Simulation summary

Crystal  Space group  System  Method  Remark  Result
La4Pt9Ga24  C2/m  -  r²SCAN  -  energy of formation -0.8 eV/atom
ordered AlSb0.25As0.75  P-43m  -  HSE  -  calculated band gap 1.4 eV
Cd10Mg4SiTe16  I-42m  -  r²SCAN+rVV10  -  calculated band gap 1.2 eV
TiAg2BaTe4  I-42m  -  r²SCAN+rVV10  -  volume 32 Å³/atom
Cd4Pt  Im-3m  (211) facet  r²SCAN  -  adsorption energy of whole H2O in r2SCAN -0.43 eV
LiSiB  P-6m2  -  r²SCAN  -  density 2.41 g/cm³; energy above competing phases 170 meV/atom; cohesive energy 4.19 eV/atom
Al3ScC3  P6_3/mmc  -  r²SCAN  -  energy of formation -0.5 eV/atom
AlYS3  Pnma  -  r²SCAN  -  density 3.67 g/cm³; energy above competing phases 47 meV/atom; cohesive energy 5.10 eV/atom
K2Au  P63/mmc  (0001) surface  r²SCAN+rVV10  -  work function 2.6 eV
Ca2MgWO6  P21/c  -  r²SCAN  -  net moment 0.0 μB/atom
Ti2TcFe  P4/mmm  (112) surface  r²SCAN  -  work function 4.0 eV
Th3Cu3Be2Si  P-62m  -  r²SCAN  -  volume 19 Å³/atom
Zn16HgSr7O24  P2/m  -  HSE  -  calculated band gap with spin-orbit coupling 2.42 eV; density 6.28 g/cm³; energy above competing phases 83 meV/atom
UCe6O15  P3m1  -  r²SCAN  -  shear modulus 62 GPa; Young's modulus 165 GPa
RhPtO4  P2/m  -  r²SCAN  -  density 9.48 g/cm³; energy above competing phases 11 meV/atom; cohesive energy 4.53 eV/atom; states at Fermi level 0.37 per eV per atom
ZnMgCu2Na2Te4  P2_1/m  -  r²SCAN  -  energy of formation -0.6 eV/atom
Ba16HgPt7O24  Amm2  -  HSE  -  volume 18 Å³/atom
VAg2RbS4  Ama2  -  r²SCAN+rVV10  -  energy of formation -0.8 eV/atom
GaSi3Sb  Cc  -  r²SCAN+rVV10  -  density 3.96 g/cm³; energy above competing phases 118 meV/atom; cohesive energy 4.02 eV/atom
FeB  Pnma  -  r²SCAN  -  volume 8 Å³/atom
SrBa2Cs2O4  R-3m  -  G0W0 from r²SCAN  -  calculated band gap by G0W0 3.15 eV
NiCrB3  Cmcm  -  r²SCAN  -  net moment 0.0 μB/atom
NbSbO5  Cc  -  r²SCAN  -  electron self-trapping energy 0.32 eV; depth of the self-trapped electron's level 0.91 eV
AgSmS2  I4_1md  -  r²SCAN  4f moments left out  net moment 0.0 μB/atom
Li2SiSe2S  Cmc2_1  (100) facet  r²SCAN  -  surface energy 0.2 J/m2
NaHf3N4  P63/mmc  -  r²SCAN  -  bulk modulus 163 GPa
ordered Ga1.125Al0.875O3  R3  -  r²SCAN  -  density 5.46 g/cm³; energy above competing phases 16 meV/atom; cohesive energy 5.58 eV/atom
K8FeSb7S16  C2  -  HSE  -  calculated band gap 1.9 eV
Ba2GeSi  Amm2  -  r²SCAN+rVV10  -  calculated band gap 0.0 eV
WTa2SeS5  Cm  -  r²SCAN+D4  -  bulk modulus 52 GPa
Be3ZnTe4  Pmn2_1  -  r²SCAN+rVV10  -  volume 24 Å³/atom
NaLi15O8  F-43m  Mg on Li's site  the study of a defect in HSE06 (on r²SCAN's structures)  -  dopant donor level below the conduction-band bottom, by HSE06 0.51 eV; defect's deepest level by HSE06, from the nearer band edge 0.51 eV